T2-Al2C2Mg in P-3m1, No. 164 by the Wannier-Mott model (on r2SCAN's masses and permittivity) (remark: by the Wannier-Mott model) => computed electron–hole binding energy counted in the optical gap E_opt 0.07 eV
Ca5N3 in C2/m, No. 12 by r2SCAN+rVV10 => E_form -0.92 eV/atom
Hg5K9Te5Tl in P4_2/m, No. 84, neutral V_Te, Te-rich growth conditions by r2SCAN+rVV10 => ΔEf 3.08 eV
Al5Co2 in P6_3/mmc, No. 194 by r²SCAN => volumetric mass density 4.45 g/cm³, decomposition energy (negative if stable) -17 meV atom⁻¹, energy of cohesion 4.32 eV/atom, total density of states (TDOS) at EF 0.12 per eV per atom; vs measured: density 4.329 g/cm³ (X-ray)
ordered Ga0.5Al0.5Te in Cm, No. 8 by optB86b-vdW => cell volume per atom 31.0 Å^3/atom
Y5Ru4Te5 in P4/n, (001) surface by r2SCAN+rVV10 => E_surf 0.78 J/m2
BCLa2 in C2/m, No. 12, (201)-oriented surface by r²SCAN => electron work function 2.59 eV
HfN3Ti2 in P6_3/mmc, No. 194, (10-13)-oriented surface by r²SCAN => E_surf 2.18 J/m2